1. Zn3SSeTe (Imm2): Stillinger-Weber (force field) softest optical mode frequency at q = 0 (negative if unstable) 88.57 cm⁻¹
2. NbMo2ReS8 (Imm2): PET-MAD-S 1.6+D3(BJ) (machine-learned potential) softest optical mode frequency at q = 0 (negative if unstable) 33.22 cm⁻¹
3. AlNbO4 (Cmmm), +2% [001] uniaxial strain: LDA softest optical mode frequency at q = 0 (negative if unstable) -51.22 cm⁻¹, average electronic part of the relative permittivity 5.150, static refractive index n(0) averaged over directions 2.269
4. Sn2SSe (P4/mmm), +1.6% [100] uniaxial strain, lateral dimensions fixed: r2SCAN softest optical mode frequency at q = 0 (negative if unstable) -123.2 cm⁻¹
5. GaAl3As4 (Amm2), -3% [100] uniaxial strain: r2SCAN+D3(BJ)-ATM softest optical mode frequency at q = 0 (negative if unstable) 66.85 cm⁻¹, average electronic part of the relative permittivity 8.851, static refractive index n(0) averaged over directions 2.975 [experiment: Al0.75Ga0.25As (alloy, F-43m): refractive index = 3.027 (film, at 1550 nm, m-line grating coupling)]
6. Ca3SrS (Pm-3m): PET-OMAD-S (machine-learned potential) softest optical mode frequency at q = 0 (negative if unstable) 87.75 cm⁻¹
7. B2 CoAl (Pm-3m), (001) biaxial strain, ε = +1%: LDA softest optical mode frequency at q = 0 (negative if unstable) 337.6 cm⁻¹
8. GeSb2Se4 (I-4m2): MACE-MPA-0 (machine-learned potential) softest optical mode frequency at q = 0 (negative if unstable) -105.1 cm⁻¹
9. chalcopyrite LiInTe2, (001) biaxial strain, ε = +1.5%: PBEsol softest optical mode frequency at q = 0 (negative if unstable) 40.62 cm⁻¹
10. rhombohedral Sb (R-3m), +1.5% uniaxial strain along [11-20], other dimensions held: PET-MAD-S 1.6 (machine-learned potential) softest optical mode frequency at q = 0 (negative if unstable) 117.1 cm⁻¹
11. HfO2 (Pbcn): PBEsol softest optical mode frequency at q = 0 (negative if unstable) 102.8 cm⁻¹, average electronic part of the relative permittivity 4.729, static refractive index n(0) averaged over directions 2.175 [experiment: HfO2 (phase not stated): electronic permittivity = 4 (from refractive index squared), refractive index = 1.95 (infrared)]
12. HfSSe (P3m1): vdW-DF softest optical mode frequency at q = 0 (negative if unstable) 92.36 cm⁻¹
13. CdZnS2 (P-6m2): rVV10 softest optical mode frequency at q = 0 (negative if unstable) -29.84 cm⁻¹
14. SiGe (P-6m2), (0001) biaxial strain, ε = -0.8%: r2SCAN softest optical mode frequency at q = 0 (negative if unstable) 77.03 cm⁻¹
15. ThCoAl4 (Cmcm): PET-OMat-S (machine-learned potential) softest optical mode frequency at q = 0 (negative if unstable) 85.25 cm⁻¹
16. rutile (TiO2), (001) biaxial strain, ε = -1.5%: PBE softest optical mode frequency at q = 0 (negative if unstable) -47.91 cm⁻¹, average electronic part of the relative permittivity 8.004, static refractive index n(0) averaged over directions 2.829 [experiment: unstrained TiO2 (rutile, P42/mnm): electronic permittivity = 7.37 (weighted mean over directions), refractive index = 2.616 (at 589 nm, lower of two principal indices)]